Computed values

B2NP (P3m1, #156) by WC → average volume per atom 9 Å³ per atom
Ba2HfZrAu4Ga4 (Imm2, #44) by DFT-r2SCAN → density of states within about 0.4 eV of the Fermi energy 0.386 states/eV per atom, largest normal-mode wavenumber at the simulation cell's Brillouin-zone center 214.4 1/cm, ΔE_mix vs. P-6m2 BaHfAu2Ga2 and P-6m2 BaZrAu2Ga2 0.015 meV atom⁻¹
TlGa3Al2N6 (P3m1, #156) by DFT-r2SCAN → average volume per atom 12 Å³ per atom
YScInN3 (P2/m, #10) by DFT-PBEsol → Hill-averaged shear modulus G_H 108.2 GPa, polycrystalline Young's modulus (Hill) 271.5 GPa, ν_H 0.255, longitudinal acoustic velocity (polycrystalline average) 7.201 km s⁻¹, transverse elastic wave velocity in the polycrystal 4.133 km s⁻¹
niobium monoxide (Pm-3m, #221) by N12 → density of states within about 0.2 eV of the Fermi energy 0.376 states/eV per atom
Cd2SnSiP4 (I-4, #82) by DFT-r2SCAN → ΔE_f -0.2 eV atom⁻¹
Zn2TiSnO6 (R3, #146) by DFT-PBEsol (remark: without LO-TO splitting) → highest-frequency Γ mode without LO–TO splitting 655 1/cm
AuPbAsO4 (P-1, #2) by DFT-PBEsol → electron effective mass m* 0.66 m_0
ordered Cd0.2Hg0.8Se (I-4, #82) by Stillinger-Weber (force field) → bulk modulus K 52 GPa
Ag2PbS3 (Cmc21) by DFT-r2SCAN → average volume per atom 25 Å³ per atom
Ta2W2Ag (I4/mmm, #139) by DFT-HSE06 → frequency of the lowest Γ-point optical mode (negative values denote imaginary frequencies) 99.14 1/cm
CdNbIr2 (P4/mmm, #123) by r2SCAN+rVV10 → computed electronic band gap 0.0 eV
Ba2ZnF6 (P-3m1, #164) by DFT (LDA) → average volume per atom 13 Å³ per atom
ordered In0.5Ga0.5As (Cm, #8) by optB88-vdW (remark: doubtful: it includes the strain energy of another functional's geometry) → ΔE_f -0.2 eV atom⁻¹
ordered W0.5Mo0.5Si (P4mm, #99) by DFT-PBEsol → c13 172.4 GPa, c33 425.4 GPa, c44 209.1 GPa, direction-averaged Drude plasma frequency 3.382 eV, free-carrier plasma energy in the ab plane 3.416 eV, Drude ħω_p (c-axis component) 3.314 eV
IrPt2 (Immm, #71) by r2SCAN+rVV10 → average volume per atom 15 Å³ per atom